compound  space group  system  theory  remark  result
LaAuS2  C2/m  -  r2SCAN+D3(BJ)  -  volume 27.5 Å³ per atom
Rh14CuAl  P4/mmm  neutral Al antisite on the Rh site (AlRh) (site 4 of 5), 32-atom cell  HSE06  -  density of states within about 0.4 eV of the Fermi level 0.752 states/eV per atom
HfMoGe (100)  Pnma  13.9 Å film  HSE12s  doubtful: it includes the strain energy of another functional's geometry  surface energy 3.00 J/m²
AlBGaN3  #4  substitutional zinc impurity at the boron site, 1 in 6  r2SCAN+D3(BJ)  -  net spin moment of the cell 0.957 μB; largest spin moment on one atom 0.154 μB
lutetium disilicate  C2/m  Cu-on-Si substitution (CuSi), 1 in 6  r2SCAN+rVV10  doubtful: it includes the strain energy of another functional's geometry  substitution energy 10.60 eV
Ba3AlInO6  Cmcm  -  LDA  doubtful: it includes the strain energy of another functional's geometry  formation energy -2.94 eV per atom
ordered In0.75Ga0.25As0.5Sb0.5  Pmm2  Te-on-Sb substitution (TeSb), 1 in 8  r2SCAN+D3(BJ)-ATM+SOC  doubtful: it includes the strain energy of another functional's geometry  substitution energy 0.04 eV
In2Sn (001)  C2/m  19.5 Å film  r2SCAN  -  density of states within about 0.2 eV of the Fermi level 0.450 states/eV per atom
LaPtI  P-3m1  free-standing 2D crystal, 1 layer  HSE06+D3  -  electron affinity 3.83 eV
LaRuNAs  P4/nmm  neutral La-site vacancy (VLa), 32-atom cell, from the pure elements  PET-OMAD-S (machine-learned potential)  -  formation energy 4.30 eV
ordered Ba2NBr0.25Cl0.25I0.5  P2/m  -  SevenNet-0 (machine-learned potential)  -  shear modulus (Hill average) 14.82 GPa; Young's modulus (Hill average) 39.27 GPa; highest zone-centre vibration of the computed cell 310.1 cm⁻¹; energy of mixing from Ba4N2BrI and Ba4N2ClI in the R-3m structure 1.758 meV/atom; Poisson's ratio (Hill average) 0.325; longitudinal speed of sound in a polycrystal 3.342 km/s
C14 Laves phase ScTc2  -  neutral Sc-site vacancy (VSc), 36-atom cell  r2SCAN  -  density of states within about 0.4 eV of the Fermi level 0.842 states/eV per atom
IrCoGe4 (101)  P4/mmm  6.6 Å film  HSE06  doubtful: it includes the strain energy of another functional's geometry  surface energy 0.92 J/m²
Y2IrNi3As4  P-4m2  Pb-on-As substitution (PbAs) (site 1 of 3), 1 in 16  r2SCAN  -  lattice constant a 4.169 Å; lattice constant c 9.566 Å; mean distance from the doped site to its 4 nearest neighbours 2.536 Å; change in volume per atom 1.572 %
InGaS3  P61  Ir-on-In substitution (IrIn), 1 in 6  MS-PBEl  -  theoretical gap between filled and empty levels 0.133 eV
Co6NiSi7  C2/m  neutral Co-site vacancy (VCo) (site 1 of 3), 28-atom cell, from the pure elements  r2SCAN  doubtful: it includes the strain energy of another functional's geometry  formation energy 0.87 eV
YScCu2O4 (11-20)  P-3m1  8.4 Å film  HISS  -  theoretical band gap 3.86 eV
ZrPdIn2 (110)  P4/mmm  6.8 Å film  HSE06  -  work function 4.14 eV
ZrRhNiIn  F-43m  neutral Zr-site vacancy (VZr), 32-atom cell  r2SCAN  -  density of states within about 0.4 eV of the Fermi level 0.743 states/eV per atom
Heusler TiPd2Sn  Fm-3m  Pt-on-Pd substitution (PtPd), 1 in 16  r2SCAN+rVV10  -  substitution energy -0.22 eV
Ca2Pd6As3 (10-10)  P-62m  6.3 Å film  rev-vdW-DF2  -  work function 3.76 eV
Hf3ZrTi2N6  P1  neutral Ti vacancy (site 1 of 2), 36-atom cell  HSE06  -  density of states within about 0.4 eV of the Fermi level 0.229 states/eV per atom
ordered Cd0.25Zn0.75Se0.75Te0.25  Imm2  -  r2SCAN  -  hole mass (harmonic mean over directions) 0.273 m_e
CrCo5  Cm  -  MEAM (force field)  -  volume 11.1 Å³ per atom
ScZrNi2 (110)  Fm-3m  6.7 Å film  GAM  -  work function 3.50 eV
ordered Mg0.625Zn0.375O  P2/m  neutral Mg-site vacancy (VMg) (site 2 of 3), 32-atom cell  PBEsol  doubtful: the moment doesn't fit the electron count, so bands are partly filled on this k-mesh  theoretical widest gap near the Fermi level 2.854 eV; theoretical gap between filled and empty levels 0.000 eV
Mg3ZnAl3 (10-10)  P63/m  13.7 Å film  HSE06  -  theoretical band gap 0.00 eV
4H(b)-tantalum(IV) selenide  -  Cl-on-Se substitution (ClSe) (site 1 of 2), 1 in 24  BEEF-vdW  doubtful: it includes the strain energy of another functional's geometry  substitution energy -0.64 eV
GaAl4AsSb4  R3m  (11-20) surface, 6.4 Å film  PBEsol  doubtful  work function 4.95 eV
LaSc3Al8  P3m1  Hf-on-Sc substitution (HfSc) (next to 12 Al, 1 La and 3 Sc), 1 in 9  MACE-MPA-0 (machine-learned potential)  -  substitution energy 0.31 eV
Y2SiSe  I41/amd  -  HSE06  doubtful: it includes the strain energy of another functional's geometry  formation energy -1.52 eV per atom
ordered Hg0.6Zn0.4Se0.2Te0.8 (010)  Imm2  6.6 Å film  HISS  -  theoretical smallest direct gap 1.819 eV